## Ag(111) [Fm-3m]/Ti2AlN(0001) [P63/mmc] interface, lattice match 2
r²SCAN+rVV10 results
work of separation per unit area: 3.42 J m⁻²
minimum distance across the interface d_min: 2.79 Å
V_CPD: -0.479 eV

## CoGa3(100) [P42/mnm]/CdSe(110) [F-43m] interface, lattice match 2
r²SCAN+rVV10 results
minimum distance across the interface d_min: 2.34 Å
interface dipole: -0.648 eV

## Pt(111) [Fm-3m]/InP(110) [F-43m] interface, lattice match 4
r²SCAN+rVV10 with HSE06 band edges results
remark: this method failed a lab check: a barrier's change between two metals on one substrate
n-type Schottky barrier height: -0.0940 eV
p-type Schottky barrier height: 1.48 eV
lab value: Pt on InP: Schottky barrier for electrons = 0.54 eV (300 K, n-type), Schottky barrier for holes = 0.74 eV (p-type)

## TeO3(0001) [R-3c] deposited on BN(0001) [P63/mmc]
r²SCAN+rVV10 with HSE06 band edges results
band offset VBM(TeO3) − VBM(BN): -2.39 eV
band offset CBM(TeO3) − CBM(BN): -4.76 eV

## Ag(001) bonded to WO3(001)
r²SCAN+rVV10 results
interface distance d_int: 1.71 Å

## CuAl(11-2) [C2/m]/PtSn(10-11) [P63/mmc] interface
r²SCAN+rVV10 results
work of separation per unit area: 3.07 J m⁻²
minimum distance across the interface d_min: 2.37 Å
V_CPD: -0.440 eV

## SrTl(110) [Pm-3m]/Sc2Te3(001) [Fddd] interface
r²SCAN+rVV10 results
remark: this method failed a lab check: work of separation
work of separation per unit area: 1.09 J m⁻²

## Bi4Se3(0001) [R-3m]/SiO2(10-10) [P3221] interface
r²SCAN+rVV10 results
minimum distance across the interface d_min: 2.08 Å

## R-3m As(0001) on I-42d MgGeP2(110)
r²SCAN+rVV10 results
minimum distance across the interface d_min: 2.37 Å
interface dipole: 0.124 eV

## GaSe(0001) [P63/mmc] deposited on TeO2(101) [P41212], lattice match 2
r²SCAN+rVV10 with HSE06 band edges results
band offset VBM(GaSe) − VBM(TeO2): 1.59 eV
band offset CBM(GaSe) − CBM(TeO2): -0.745 eV

## Y3Ge5/Ge(110) metal-semiconductor junction
DFT-r2SCAN results
specific interfacial energy: 0.364 J m⁻²

## Ir(001) bonded to CaWO4(001)
r²SCAN+rVV10 results
interface distance d_int: 1.87 Å

## Pt(111) [Fm-3m]/TeO3(11-20) [R-3c] interface, lattice match 2
r²SCAN+rVV10 with HSE06 band edges results
remark: this method failed a lab check: a barrier's change between two metals on one substrate
n-type Schottky barrier height: -0.0604 eV
p-type Schottky barrier height: 3.21 eV

## In0.625Ga0.375As0.875Sb0.125/GaSb heterostructure, coherently strained to (001)-oriented GaSb
HSE06+SOC results
band offset CBM(GaSb) − CBM(In0.625Ga0.375As0.875Sb0.125): 0.849 eV
band offset VBM(In0.625Ga0.375As0.875Sb0.125) − VBM(GaSb): -0.365 eV
calculated bandgap of In0.625Ga0.375As0.875Sb0.125: 0.106 eV
calculated bandgap of GaSb: 0.589 eV

## Im-3m Ta(110) on Fm-3m CaS(100)
r²SCAN+rVV10 with HSE06 band edges results
remark: this method failed a lab check: a barrier's change between two metals on one substrate
n-type Schottky barrier height: 0.198 eV
p-type Schottky barrier height: 3.20 eV

## Pb(001) bonded to V-terminated V2AlC(0001)
r²SCAN+rVV10 results
interface separation energy: 2.59 J m⁻²
work of adhesion W_ad (at most 2γ_metal): 0.933 J m⁻²
wetting angle: 0 deg
interface distance d_int: 2.35 Å